DFT results

| Compound | Space group | System | Theory | Remark | Result |
|---|---|---|---|---|---|
| 1T-germanium diselenide | P-3m1 | on the lattice of SnSe2 | rVV10 | - | mean Fermi velocity 3.426 10⁵ m/s; elastic constant C11 48.89 GPa; elastic constant C12 18.13 GPa; elastic constant C13 11.96 GPa; elastic constant C33 -0.40 GPa; elastic constant C44 1.59 GPa |
| Li2CdPb | F-43m | - | PBEsol | doubtful | mean Fermi velocity 7.572 10⁵ m/s |
| NiCu | P-6m2 | - | r2SCAN | - | mean Fermi velocity 3.676 10⁵ m/s |
| VNbP2 | P3m1 | at 6 GPa | r2SCAN | doubtful | mean Fermi velocity 2.738 10⁵ m/s |